Computed values

Crystal  System  Theory  Remark  Result
GaAs (F-43m) with C on 6.25% of the As sites (1.4×10²¹ cm⁻³)  periodic array of neutral dopants, at the undoped r2SCAN lattice, no spin-orbit coupling  HSE06 on r2SCAN geometries  not checked against measurements  Fermi level below the valence band edge (undoped host with as many holes in rigid bands) 0.354 eV; density of states at the Fermi level (undoped host with as many holes in rigid bands) 6.2e+21 per eV per cm³
2H-WSe2 (P63/mmc) with Ta on 4.17% of the W sites (6.7×10²⁰ cm⁻³)  bulk layered crystal, periodic array of neutral dopants, at the undoped r2SCAN+rVV10 lattice, no spin-orbit coupling  r2SCAN on r2SCAN+rVV10 geometries  not checked against measurements; the sampled k-points may miss some valleys  Fermi level below the valence band edge 0.259 eV; Fermi level below the conduction band edge 1.361 eV
diamond-structure Ge (Fd-3m) in which In replaces 1.85% of the atoms (N_In = 8.1×10²⁰ cm⁻³)  periodic array of neutral dopants, at the undoped r2SCAN lattice, no spin-orbit coupling, conduction band edge taken at L  LAK on r2SCAN geometries  not checked against measurements  Fermi level below the valence band edge 0.349 eV; Fermi level below the conduction band edge 0.981 eV
F-43m SiGe containing 8.7×10²⁰ cm⁻³ of Al_Si defects (3.7% of Si sites)  ordered alloy, periodic array of neutral dopants, at the undoped r2SCAN lattice, no spin-orbit coupling  LAK on r2SCAN geometries  not checked against measurements  Fermi level below the valence band edge 0.309 eV; Fermi level below the conduction band edge 1.343 eV
F-43m GaAs containing 8.1×10²⁰ cm⁻³ of Ge_As defects (3.7% of As sites)  periodic array of neutral dopants, at the undoped r2SCAN lattice, no spin-orbit coupling  LAK on r2SCAN geometries  not checked against measurements  Fermi level below the valence band edge 0.244 eV; Fermi level below the conduction band edge 1.551 eV
F-43m GaAs containing 8.1×10²⁰ cm⁻³ of C_As defects (3.7% of As sites)  periodic array of neutral dopants, at the undoped r2SCAN lattice, no spin-orbit coupling  HSE06 on r2SCAN geometries  not checked against measurements  Fermi level below the valence band edge (undoped host with as many holes in jellium) 0.264 eV
F-43m InP with [Si_P] = 1.2×10²¹ cm⁻³ (6.25% of P sites)  periodic array of neutral dopants, at the undoped r2SCAN+rVV10 lattice, no spin-orbit coupling  TASK on r2SCAN geometries  not checked against measurements  Fermi level below the valence band edge (undoped host with as many holes in rigid bands) 0.286 eV; density of states at the Fermi level (undoped host with as many holes in rigid bands) 6.8e+21 per eV per cm³
F-43m SiGe containing 2.2×10²⁰ cm⁻³ of B_Si defects (0.926% of Si sites)  ordered alloy, periodic array of neutral dopants, at the undoped r2SCAN lattice, no spin-orbit coupling  LAK on r2SCAN geometries  not checked against measurements  Fermi level below the valence band edge (undoped host with as many holes in jellium) 0.134 eV
F-43m SiGe containing 3.7×10²⁰ cm⁻³ of Tl_Ge defects (1.56% of Ge sites)  ordered alloy, periodic array of neutral dopants, at the undoped r2SCAN lattice, no spin-orbit coupling  TASK on r2SCAN geometries  not checked against measurements  Fermi level below the valence band edge (undoped host with as many holes in rigid bands) 0.213 eV; density of states at the Fermi level (undoped host with as many holes in rigid bands) 2.7e+21 per eV per cm³
Al-doped Si3Ge (P-4m2, 6.25% of Ge sites substituted, 7.5×10²⁰ cm⁻³)  ordered alloy, periodic array of neutral dopants, at the undoped r2SCAN lattice, no spin-orbit coupling  TASK on r2SCAN geometries  not checked against measurements  Fermi level below the valence band edge 0.301 eV; Fermi level below the conduction band edge 1.032 eV
F-43m InP containing 6.1×10²⁰ cm⁻³ of Be_In defects (3.12% of In sites)  periodic array of neutral dopants, at the undoped r2SCAN+rVV10 lattice, no spin-orbit coupling  LAK on r2SCAN geometries  not checked against measurements  Fermi level below the valence band edge 0.159 eV; Fermi level below the conduction band edge 1.752 eV
Ga-doped Si3Ge (P-4m2, 2.08% of Ge sites substituted, 2.5×10²⁰ cm⁻³)  ordered alloy, periodic array of neutral dopants, at the undoped r2SCAN lattice, no spin-orbit coupling  DFT-r2SCAN  not checked against measurements  Fermi level below the valence band edge (undoped host with as many holes in rigid bands) 0.147 eV; density of states at the Fermi level (undoped host with as many holes in rigid bands) 2.9e+21 per eV per cm³
F-43m GaAs containing 6.9×10²⁰ cm⁻³ of Si_As defects (3.12% of As sites)  periodic array of neutral dopants, at the undoped r2SCAN lattice, no spin-orbit coupling  DFT-r2SCAN  not checked against measurements  Fermi level below the valence band edge (undoped host with as many holes in rigid bands) 0.225 eV; density of states at the Fermi level (undoped host with as many holes in rigid bands) 4.7e+21 per eV per cm³
F-43m GaAs containing 3.4×10²⁰ cm⁻³ of C_As defects (1.56% of As sites)  periodic array of neutral dopants, at the undoped r2SCAN lattice, no spin-orbit coupling  DFT-r2SCAN  not checked against measurements  Fermi level below the valence band edge (undoped host with as many holes in rigid bands) 0.143 eV; density of states at the Fermi level (undoped host with as many holes in rigid bands) 3.7e+21 per eV per cm³
F-43m InAs containing 5.6×10²⁰ cm⁻³ of Si_As defects (3.12% of As sites)  periodic array of neutral dopants, at the undoped r2SCAN+rVV10 lattice, no spin-orbit coupling  TASK on r2SCAN geometries  not checked against measurements  Fermi level below the valence band edge (undoped host with as many holes in rigid bands) 0.188 eV; density of states at the Fermi level (undoped host with as many holes in rigid bands) 4.5e+21 per eV per cm³
F-43m SiGe with [Al_Si] = 1.5×10²¹ cm⁻³ (6.25% of Si sites)  ordered alloy, periodic array of neutral dopants, at the undoped r2SCAN lattice, no spin-orbit coupling  HSE06 on r2SCAN geometries  not checked against measurements  Fermi level below the valence band edge (undoped host with as many holes in rigid bands) 0.446 eV; density of states at the Fermi level (undoped host with as many holes in rigid bands) 5.4e+21 per eV per cm³